Computed values

| formula | symmetry | case | theory | remark | result |
|---|---|---|---|---|---|
| orthorhombic Ba<sub>2</sub>Nb<sub>2</sub>O<sub>7</sub> (barium niobium oxide) | Cmc2<sub>1</sub> | niobium self-interstitial, growth conditions giving the lowest defect formation energy | r2SCAN with HSE06 band edges | further charges may be stable | formation energy (charge +5, Fermi level at VBM) -15.87 eV; formation energy (charge +4, Fermi level at VBM) -12.19 eV; formation energy (charge +3, Fermi level at VBM) -8.47 eV |
| tetragonal Hf<sub>3</sub>ZrO<sub>8</sub> (hafnium zirconium oxide) | I-42m | cobalt-on-hafnium substitution, 4d site at (0, 0.5, 0.25), at the chemical potential limit giving the lowest defect formation energy | r2SCAN with HSE06 band edges | further charges may be stable | formation energy (charge +3, Fermi level at VBM) -2.03 eV; formation energy (charge +2, Fermi level at VBM) -0.76 eV; formation energy (charge +1, Fermi level at VBM) 0.82 eV; formation energy (charge 0, Fermi level at VBM) 2.22 eV; formation energy (charge -1, Fermi level at VBM) 3.82 eV; formation energy (charge -2, Fermi level at VBM) 6.29 eV |
| tetragonal Bi<sub>2</sub>OS<sub>2</sub> | P4/nmm | oxygen on the sulfur site, 2c position, (x, y, z) = (0.25, 0.25, 0.81), growth chemical potentials minimizing the defect's E<sub>form</sub> | r2SCAN+rVV10 with HSE06 band edges | - | formation energy (charge 0, Fermi level at VBM) 0.70 eV |
| trigonal BaSb<sub>2</sub>O<sub>6</sub> | P-31m | tungsten-on-antimony substitution, growth conditions giving the lowest defect formation energy | r2SCAN with HSE06 band edges | - | formation energy (charge +1, Fermi level at VBM) -2.46 eV; formation energy (charge 0, Fermi level at VBM) 1.30 eV; formation energy (charge -1, Fermi level at VBM) 6.15 eV |
| orthorhombic BaSbO<sub>2</sub>Cl | Cmcm | lanthanum-on-barium substitution, growth conditions giving the lowest defect formation energy | r2SCAN with HSE06 band edges | further charges may be stable | formation energy (charge +1, Fermi level at VBM) -1.32 eV |
| triclinic SrZr(PO<sub>4</sub>)<sub>2</sub> | P-1 | niobium-on-zirconium substitution, growth conditions giving the lowest defect formation energy | r2SCAN with HSE06 band edges | - | formation energy (charge +1, Fermi level at VBM) -3.01 eV; formation energy (charge 0, Fermi level at VBM) 0.55 eV; formation energy (charge -1, Fermi level at VBM) 5.39 eV |
| Cs2HfF6 | P-3m1 | Nb on Hf's site, in the growth that favours it most | r2SCAN with HSE06 band edges | - | formation energy (charge +1, Fermi level at VBM) -5.84 eV; formation energy (charge 0, Fermi level at VBM) -0.03 eV; formation energy (charge -1, Fermi level at VBM) 7.75 eV; formation energy (charge -2, Fermi level at VBM) 16.96 eV; formation energy (charge -3, Fermi level at VBM) 27.28 eV |
| tetragonal Ag<sub>2</sub>TiF<sub>6</sub> (silver titanium fluoride) | P4<sub>2</sub>/mnm | niobium-on-titanium substitution, growth conditions giving the lowest defect formation energy | r2SCAN with HSE06 band edges | further charges may be stable | formation energy (charge +1, Fermi level at VBM) -1.07 eV; formation energy (charge 0, Fermi level at VBM) 1.94 eV |
| monoclinic Ca<sub>3</sub>Al<sub>2</sub>N<sub>4</sub> (calcium aluminum nitride) | C2/c | nitrogen self-interstitial, growth conditions giving the lowest defect formation energy | r2SCAN with HSE06 band edges | - | formation energy (charge +1, Fermi level at VBM) 1.62 eV |
| hexagonal BaAl(BO<sub>3</sub>)F<sub>2</sub> | P-62c | vanadium-on-aluminum substitution, growth conditions giving the lowest defect formation energy | r2SCAN with HSE06 band edges | - | formation energy (charge +2, Fermi level at VBM) -4.94 eV; formation energy (charge +1, Fermi level at VBM) -2.95 eV; formation energy (charge 0, Fermi level at VBM) 0.57 eV; formation energy (charge -1, Fermi level at VBM) 6.35 eV; formation energy (charge -2, Fermi level at VBM) 14.43 eV |
| orthorhombic CaP<sub>4</sub>O<sub>11</sub> | Cmce | gadolinium-on-calcium substitution, growth conditions giving the lowest defect formation energy | r2SCAN with HSE06 band edges | further charges may be stable | formation energy (charge +1, Fermi level at VBM) -3.08 eV |
| monoclinic Ca<sub>2</sub>Zr<sub>3</sub>O<sub>8</sub> (calcium zirconium oxide) | C2/m | nitrogen-on-oxygen substitution, most favourable growth environment for this defect, position 4i, (x, y, z) = (0.1, 0, 0.41) | r2SCAN with HSE06 band edges | - | formation energy (charge +2, Fermi level at VBM) -0.02 eV |
| mullite-type Bi<sub>2</sub>Al<sub>4</sub>O<sub>9</sub> | - | bismuth on the aluminum site, Wyckoff site 4e at 0, 0, 0.26, growth conditions giving the lowest defect formation energy | r2SCAN with HSE06 band edges | further charges may be stable | formation energy (charge +2, Fermi level at VBM) -0.96 eV; formation energy (charge +1, Fermi level at VBM) 1.09 eV |
| orthorhombic Sr<sub>3</sub>TeS<sub>2</sub> | Immm | gadolinium-on-strontium substitution, most favourable growth environment for this defect, position 4i, (x, y, z) = (0, 0, 0.32) | r2SCAN+rVV10 with HSE06 band edges | further charges may be stable | formation energy (charge +1, Fermi level at VBM) -1.72 eV; formation energy (charge 0, Fermi level at VBM) 0.86 eV |
| baddeleyite-type NbON | P21/c | interstitial Nb, in equilibrium with the phases into which the crystal would decompose | r2SCAN with HSE06 band edges | further charges may be stable | formation energy (charge +5, Fermi level at VBM) -5.37 eV; formation energy (charge +4, Fermi level at VBM) -4.19 eV; formation energy (charge +3, Fermi level at VBM) -2.77 eV; formation energy (charge +2, Fermi level at VBM) -0.84 eV; formation energy (charge +1, Fermi level at VBM) 1.12 eV |
| tetragonal AgMgAsO<sub>4</sub> | I-4 | chromium-on-magnesium substitution, Δμ from equilibrium with the host's decomposition products | r2SCAN with HSE06 band edges | further charges may be stable | formation energy (charge +2, Fermi level at VBM) -0.85 eV; formation energy (charge +1, Fermi level at VBM) -0.08 eV |
| Ba2GeO4 | P21/c | Al on Ge's site, in the growth that favours it most | r2SCAN with HSE06 band edges | further charges may be stable | formation energy (charge 0, Fermi level at VBM) 1.09 eV; formation energy (charge -1, Fermi level at VBM) 2.49 eV |
| sillimanite (Al<sub>2</sub>SiO<sub>5</sub>) | - | cobalt-on-aluminum substitution, at (0, 0, 0) on Wyckoff site 4a, growth optimized to form this defect | r2SCAN with HSE06 band edges | - | formation energy (charge +2, Fermi level at VBM) -0.52 eV; formation energy (charge +1, Fermi level at VBM) -0.65 eV; formation energy (charge 0, Fermi level at VBM) 0.66 eV |
| rhombohedral K<sub>2</sub>Pb(SO<sub>4</sub>)<sub>2</sub> | R-3m | chlorine-on-oxygen substitution, 6c position, (x, y, z) = (0, 0, 0.33), growth chemical potentials minimizing the defect's E<sub>form</sub> | r2SCAN with HSE06 band edges | - | formation energy (charge 0, Fermi level at VBM) 1.99 eV |
| orthorhombic Sn<sub>7</sub>GeO<sub>16</sub> | Immm | germanium self-interstitial, growth conditions giving the lowest defect formation energy | r2SCAN with HSE06 band edges | further charges may be stable | formation energy (charge +2, Fermi level at VBM) -1.92 eV; formation energy (charge +1, Fermi level at VBM) 0.83 eV |
| Zn<sub>2</sub>SiO<sub>4</sub> phase II | - | silicon self-interstitial, growth conditions giving the lowest defect formation energy | r2SCAN with HSE06 band edges | - | formation energy (charge +2, Fermi level at VBM) -1.08 eV |
| trigonal Ti<sub>2</sub>SnO<sub>6</sub> (titanium tin oxide) | P-31m | chlorine-on-oxygen substitution, growth conditions giving the lowest defect formation energy | r2SCAN with HSE06 band edges | further charges may be stable | formation energy (charge +1, Fermi level at VBM) -0.76 eV |
| tetragonal AgMgInF<sub>6</sub> (silver magnesium indium fluoride) | P4<sub>2</sub>nm | indium on the magnesium site, growth conditions giving the lowest defect formation energy | r2SCAN with HSE06 band edges | - | formation energy (charge +1, Fermi level at VBM) -0.93 eV |
| cubic Na<sub>3</sub>AsS<sub>3</sub> | P2<sub>1</sub>3 | gadolinium-on-sodium substitution, at (0.82, 0.82, 0.82) on Wyckoff site 4a, growth optimized to form this defect | r2SCAN with HSE06 band edges | further charges may be stable | formation energy (charge +2, Fermi level at VBM) -1.28 eV; formation energy (charge +1, Fermi level at VBM) 0.55 eV |